DFT results

amorphous In-Ga-Zn oxide (In:Ga:Zn = 4:1:1), O atom (neighbours In at 2.18 Å (which has 5 O), In at 2.21 Å (6 O), In at 2.23 Å (6 O), Zn at 2.30 Å (5 O); 4.8 Å from the defect) at an O vacancy holding one H (charge 0; as H on metal; the missing O was bonded to 3 In and 1 Zn; nearest metals Zn at 1.6 Å, In at 2.1 Å, In at 2.2 Å, In at 3.6 Å and In at 3.6 Å); LAK on r2SCAN geometries (remark: a learned potential made the glass; this form is never the stable one in HSE06); net s spin on the atom (in its PAW sphere) 0.007 electrons; net p spin on the atom (in its PAW sphere) 0.080 electrons
amorphous In-Ga-O with In:Ga = 1:1, O atom (neighbours In at 2.12 Å (which has 4 O), In at 2.19 Å (5 O), In at 2.27 Å (7 O), In at 2.28 Å (5 O); 2.64 Å from the defect) at an O vacancy (charge +1; the missing O was bonded to 2 In and 1 Ga; nearest metals Ga at 2.0 Å, In at 2.1 Å, In at 2.2 Å, Ga at 3.7 Å and In at 3.7 Å); r2SCAN (remark: a learned potential made the glass; this form is never the stable one in HSE06); net s spin on the atom (in its PAW sphere) 0.008 electrons; net p spin on the atom (in its PAW sphere) 0.060 electrons
amorphous Ga-Zn oxide (Ga:Zn = 1:1), O atom (neighbours Ga at 1.83 Å (which has 3 O), Ga at 1.84 Å (4 O), Zn at 2.00 Å (4 O); 3.09 Å from the defect) at an O vacancy (charge +1; the missing O was bonded to 2 Ga and 1 Zn; nearest metals Ga at 1.8 Å, Ga at 1.9 Å, Zn at 2.6 Å, Ga at 3.5 Å and Ga at 3.8 Å); HSE06 on r2SCAN geometries (remark: a learned potential made the glass; this form is never the stable one in HSE06); net s spin on the atom (in its PAW sphere) 0.003 electrons; net p spin on the atom (in its PAW sphere) 0.039 electrons
amorphous InGaZnO_x (In/Ga/Zn molar ratio 1/1/2), Zn atom (neighbours O at 1.92, 1.93 and 1.97 Å; nearest metal Zn at 2.61 Å; 1.98 Å from the defect) at an O vacancy (charge +1; the missing O was bonded to 1 In, 1 Ga and 2 Zn; nearest metals Zn at 1.7 Å, Zn at 2.0 Å, In at 2.3 Å, Ga at 2.9 Å and Ga at 3.7 Å); HSE06 on r2SCAN geometries (remark: a learned potential made the glass; this form is never the stable one in HSE06); net s spin on the atom (in its PAW sphere) 0.034 electrons; net p spin on the atom (in its PAW sphere) 0.044 electrons; net d spin on the atom (in its PAW sphere) 0.013 electrons
amorphous Ga-Zn-O with Ga:Zn = 5:1, Ga atom (neighbours O at 1.88, 1.89, 1.89 and 1.90 Å; nearest metal Ga at 2.96 Å; 2.02 Å from the defect) at an O vacancy holding one H (charge 0; as H on metal; the missing O was bonded to 3 Ga; nearest metals Ga at 1.7 Å, Ga at 1.8 Å, Ga at 2.0 Å, Ga at 3.2 Å and Ga at 3.5 Å); HSE06 on r2SCAN geometries (remark: a learned potential made the glass; this form is never the stable one in HSE06); net s spin on the atom (in its PAW sphere) 0.027 electrons; net p spin on the atom (in its PAW sphere) 0.024 electrons; net d spin on the atom (in its PAW sphere) 0.011 electrons
amorphous InGaZnO_x (In/Ga/Zn molar ratio 1/2/1), O atom (neighbours Ga at 1.91 Å (which has 4 O), Ga at 1.94 Å (4 O), In at 2.27 Å (6 O), In at 2.32 Å (5 O); 3.5 Å from the defect) at an O vacancy (charge +1; the missing O was bonded to 1 In, 1 Ga and 1 Zn; nearest metals Ga at 1.9 Å, Zn at 2.0 Å, In at 2.6 Å, In at 3.1 Å and Ga at 3.4 Å); HSE06 on r2SCAN geometries (remark: a learned potential made the glass; this form is never the stable one in HSE06); net s spin on the atom (in its PAW sphere) 0.009 electrons; net p spin on the atom (in its PAW sphere) 0.051 electrons
low-density amorphous InGaZnO4 (5.24 g/cm³), O atom (neighbours Ga at 1.81 Å (which has 4 O), Zn at 1.99 Å (3 O), In at 2.11 Å (5 O); 3.18 Å from the defect) at an O vacancy holding one H (charge 0; as H on metal; the missing O was bonded to 1 Ga and 2 Zn; nearest metals Ga at 1.7 Å, Zn at 1.8 Å, Zn at 1.8 Å, In at 3.1 Å and Zn at 3.5 Å); LAK on r2SCAN geometries (remark: a learned potential made the glass; it may ionize in a larger cell; this form is never the stable one in HSE06); net s spin on the atom (in its PAW sphere) 0.007 electrons; net p spin on the atom (in its PAW sphere) 0.044 electrons
amorphous InGaZnO_x (In/Ga/Zn molar ratio 1/4/1), Ga atom (neighbours O at 1.82, 1.87 and 1.91 Å; nearest metal Zn at 2.61 Å; 3.89 Å from the defect) with the most spin in its sphere at an O vacancy holding one H (charge 0; as H on metal; the missing O was bonded to 1 In, 1 Ga and 2 Zn; nearest metals Zn at 1.7 Å, Zn at 1.9 Å, Ga at 2.2 Å, In at 2.4 Å and Ga at 3.5 Å); HSE06 on r2SCAN geometries (remark: a learned potential made the glass; this form is never the stable one in HSE06); net s spin on the atom (in its PAW sphere) 0.094 electrons; net p spin on the atom (in its PAW sphere) 0.102 electrons; net d spin on the atom (in its PAW sphere) 0.019 electrons
am-Ga2O3, Ga atom (neighbours O at 1.89, 1.93, 1.96, 1.96 and 2.00 Å; nearest metal Ga at 2.89 Å; 5.22 Å from the defect) at an O vacancy holding two H (charge +1; as one H on metal and a hydroxyl; the missing O was bonded to 3 Ga; nearest metals Ga at 2.0 Å, Ga at 2.2 Å, Ga at 2.6 Å, Ga at 2.7 Å and Ga at 2.9 Å); r2SCAN (remark: a learned potential made the glass; this form is never the stable one in HSE06); net s spin on the atom (in its PAW sphere) 0.004 electrons; net p spin on the atom (in its PAW sphere) 0.004 electrons; net d spin on the atom (in its PAW sphere) 0.002 electrons
amorphous In-Ga-Zn oxide (In:Ga:Zn = 3:1:2), Zn atom (neighbours O at 1.83, 1.89 and 2.00 Å; H at 1.69 Å; nearest metal Zn at 2.65 Å; 1.69 Å from the defect) at an O vacancy holding two H (charge +1; as two H on metals; the missing O was bonded to 2 In, 1 Ga and 1 Zn; nearest metals In at 2.1 Å, In at 2.1 Å, Ga at 2.3 Å, Zn at 2.8 Å and Ga at 3.3 Å); r2SCAN (remark: a learned potential made the glass; this form is never the stable one in HSE06); net s spin on the atom (in its PAW sphere) -0.014 electrons; net p spin on the atom (in its PAW sphere) 0.017 electrons; net d spin on the atom (in its PAW sphere) 0.090 electrons
amorphous InGaZnO_x (In/Ga/Zn molar ratio 3/1/1), In atom (neighbours O at 2.10, 2.11, 2.21, 2.23 and 2.36 Å; nearest metal Ga at 3.10 Å; 1.71 Å from the defect) at an O vacancy (charge +1; the missing O was bonded to 2 In and 1 Ga; nearest metals In at 1.7 Å, Ga at 2.0 Å, In at 2.3 Å, In at 3.0 Å and In at 3.4 Å); r2SCAN (remark: a learned potential made the glass; it may ionize in a larger cell; this form is never the stable one in HSE06); net s spin on the atom (in its PAW sphere) 0.052 electrons; net p spin on the atom (in its PAW sphere) 0.038 electrons; net d spin on the atom (in its PAW sphere) 0.006 electrons
amorphous In-Ga-Zn oxide (In:Ga:Zn = 2:1:3), O atom (neighbours Ga at 1.86 Å (which has 3 O), Zn at 2.02 Å (5 O), In at 2.39 Å (6 O), In at 2.41 Å (6 O); 2.91 Å from the defect) at an O vacancy (charge +1; the missing O was bonded to 1 In, 1 Ga and 2 Zn; nearest metals Ga at 1.8 Å, Zn at 2.2 Å, Zn at 2.3 Å, In at 2.5 Å and Zn at 3.5 Å); r2SCAN (remark: a learned potential made the glass; this form is never the stable one in HSE06); net s spin on the atom (in its PAW sphere) 0.004 electrons; net p spin on the atom (in its PAW sphere) 0.055 electrons
amorphous In-Zn oxide (In:Zn = 1:2), In atom (neighbours O at 2.07, 2.08, 2.11, 2.16 and 2.16 Å; nearest metal Zn at 3.03 Å; 4.54 Å from the defect) at interstitial H (charge 0; as H on metal; nearest metals Zn at 1.7 Å, Zn at 1.8 Å, Zn at 2.9 Å, In at 3.1 Å and Zn at 3.2 Å); r2SCAN (remark: a learned potential made the glass; this form is never the stable one in HSE06); net s spin on the atom (in its PAW sphere) -0.002 electrons; net p spin on the atom (in its PAW sphere) 0.000 electrons; net d spin on the atom (in its PAW sphere) 0.003 electrons
amorphous In-Ga-Zn oxide (In:Ga:Zn = 5:1:6), O atom (neighbours In at 2.23 Å (which has 6 O), In at 2.36 Å (6 O), Zn at 2.38 Å (5 O), In at 2.39 Å (4 O), In at 2.40 Å (6 O); 2.5 Å from the defect) at an O vacancy (charge +1; the missing O was bonded to 2 In and 2 Zn; nearest metals In at 1.7 Å, In at 2.1 Å, Zn at 2.4 Å, Zn at 2.7 Å and Zn at 2.9 Å); HSE06 on r2SCAN geometries (remark: a learned potential made the glass; it may ionize in a larger cell; this form is never the stable one in HSE06); net s spin on the atom (in its PAW sphere) 0.006 electrons; net p spin on the atom (in its PAW sphere) 0.063 electrons
amorphous In-Zn-O with In:Zn = 5:1, In atom (neighbours O at 2.10, 2.15, 2.18 and 2.19 Å; nearest metal In at 3.15 Å; 2.02 Å from the defect) with the most spin in its sphere at an O vacancy (charge +1; the missing O was bonded to 3 In; nearest metals In at 2.0 Å, In at 2.0 Å, In at 2.3 Å, Zn at 3.4 Å and Zn at 3.5 Å); HSE06 on r2SCAN geometries (remark: a learned potential made the glass; it may ionize in a larger cell; this form is never the stable one in HSE06); net s spin on the atom (in its PAW sphere) 0.108 electrons; net p spin on the atom (in its PAW sphere) 0.057 electrons; net d spin on the atom (in its PAW sphere) 0.004 electrons
amorphous Ga-Zn oxide (Ga:Zn = 1:5), Zn atom (neighbours O at 1.89, 1.98, 1.99 and 2.04 Å; nearest metal Zn at 2.90 Å; 3.47 Å from the defect) at interstitial H (charge 0; as H on metal; nearest metals Zn at 1.7 Å, Zn at 1.8 Å, Zn at 3.1 Å, Zn at 3.3 Å and Ga at 3.3 Å); HSE06 on r2SCAN geometries (remark: a learned potential made the glass; the structure isn't a minimum in HSE06; this form is never the stable one in HSE06); net s spin on the atom (in its PAW sphere) -0.002 electrons; net p spin on the atom (in its PAW sphere) -0.002 electrons; net d spin on the atom (in its PAW sphere) 0.008 electrons
amorphous InGaZnO_x (In/Ga/Zn molar ratio 2/1/2), In atom (neighbours O at 2.16, 2.18, 2.18, 2.18 and 2.22 Å; nearest metal Zn at 3.05 Å; 1.96 Å from the defect) with the most spin in its sphere at an O vacancy (charge +1; the missing O was bonded to 2 In and 1 Zn; nearest metals In at 2.0 Å, In at 2.1 Å, Zn at 2.3 Å, Zn at 2.9 Å and Ga at 3.6 Å); r2SCAN (remark: a learned potential made the glass; it may ionize in a larger cell; this form is never the stable one in HSE06); net s spin on the atom (in its PAW sphere) 0.059 electrons; net p spin on the atom (in its PAW sphere) 0.042 electrons; net d spin on the atom (in its PAW sphere) 0.007 electrons
amorphous In-Ga-O with In:Ga = 3:1, In atom (neighbours O at 2.10, 2.11, 2.12, 2.15 and 2.22 Å; nearest metal In at 3.16 Å; 2.55 Å from the defect) at an O vacancy (charge +1; the missing O was bonded to 4 In; nearest metals In at 2.0 Å, In at 2.3 Å, In at 2.6 Å, In at 3.4 Å and In at 3.9 Å); LAK on r2SCAN geometries (remark: a learned potential made the glass; it may ionize in a larger cell; this form is never the stable one in HSE06); net s spin on the atom (in its PAW sphere) 0.006 electrons; net p spin on the atom (in its PAW sphere) 0.005 electrons; net d spin on the atom (in its PAW sphere) 0.005 electrons
amorphous Ga-Zn-O with Ga:Zn = 1:2, H atom (neighbours Zn at 1.81 Å (which has 4 O); nearest O at 2.17 and 2.25 Å) with the most spin in its sphere at interstitial H (charge 0; as H on metal; nearest metals Zn at 1.8 Å, Zn at 2.3 Å, Zn at 2.4 Å, Ga at 2.7 Å and Ga at 2.8 Å); LAK on r2SCAN geometries (remark: a learned potential made the glass; the structure isn't a minimum in HSE06; this form is never the stable one in HSE06); net s spin on the atom (in its PAW sphere) 0.262 electrons
amorphous In-Zn oxide (In:Zn = 1:3), In atom (neighbours O at 2.05, 2.06 and 2.11 Å; nearest metal Zn at 3.16 Å; 1.77 Å from the defect) with the most spin in its sphere at an O vacancy (charge +1; the missing O was bonded to 2 In and 2 Zn; nearest metals In at 1.8 Å, In at 2.3 Å, Zn at 2.5 Å, Zn at 2.9 Å and Zn at 2.9 Å); HSE06 on r2SCAN geometries (remark: a learned potential made the glass; it may ionize in a larger cell; this form is never the stable one in HSE06); net s spin on the atom (in its PAW sphere) 0.097 electrons; net p spin on the atom (in its PAW sphere) 0.064 electrons; net d spin on the atom (in its PAW sphere) 0.014 electrons
amorphous In-Ga oxide (In:Ga = 2:1), In atom (neighbours O at 2.11, 2.15, 2.18, 2.20 and 2.21 Å; nearest metal In at 3.13 Å; 2.14 Å from the defect) at an O vacancy (charge +1; the missing O was bonded to 3 In and 1 Ga; nearest metals In at 1.9 Å, In at 2.1 Å, Ga at 2.2 Å, In at 2.7 Å and Ga at 3.3 Å); HSE06 on r2SCAN geometries (remark: a learned potential made the glass; this form is never the stable one in HSE06); net s spin on the atom (in its PAW sphere) 0.032 electrons; net p spin on the atom (in its PAW sphere) 0.031 electrons; net d spin on the atom (in its PAW sphere) 0.014 electrons
amorphous In-Ga oxide (In:Ga = 1:2), O atom (neighbours Ga at 1.86 Å (which has 4 O), Ga at 1.93 Å (5 O), Ga at 1.95 Å (3 O); 4.97 Å from the defect) at an O vacancy (charge +1; the missing O was bonded to 1 In and 2 Ga; nearest metals Ga at 1.7 Å, In at 1.9 Å, Ga at 2.3 Å, In at 2.7 Å and Ga at 3.5 Å); r2SCAN (remark: a learned potential made the glass; this form is never the stable one in HSE06); net s spin on the atom (in its PAW sphere) 0.007 electrons; net p spin on the atom (in its PAW sphere) 0.053 electrons
amorphous In-Ga-O with In:Ga = 1:5, O atom (neighbours Ga at 1.81 Å (which has 5 O), Ga at 1.89 Å (3 O), Ga at 2.09 Å (5 O); 3.28 Å from the defect) at an O vacancy holding one H (charge 0; as H on metal; the missing O was bonded to 3 Ga; nearest metals Ga at 1.9 Å, Ga at 1.9 Å, Ga at 2.0 Å, Ga at 3.1 Å and Ga at 3.6 Å); HSE06 on r2SCAN geometries (remark: a learned potential made the glass; this form is never the stable one in HSE06); net s spin on the atom (in its PAW sphere) 0.004 electrons; net p spin on the atom (in its PAW sphere) 0.047 electrons
amorphous In-Ga-Zn oxide (In:Ga:Zn = 1:1:4), In atom (neighbours O at 2.06, 2.08 and 2.08 Å; nearest metal Zn at 3.07 Å; 1.89 Å from the defect) with the most spin in its sphere at an O vacancy holding one H (charge 0; as H on metal; the missing O was bonded to 2 In and 2 Zn; nearest metals In at 1.9 Å, In at 2.2 Å, Zn at 2.3 Å, Zn at 2.5 Å and In at 3.5 Å); r2SCAN (remark: a learned potential made the glass; it may ionize in a larger cell; this form is never the stable one in HSE06); net s spin on the atom (in its PAW sphere) 0.076 electrons; net p spin on the atom (in its PAW sphere) 0.068 electrons; net d spin on the atom (in its PAW sphere) 0.011 electrons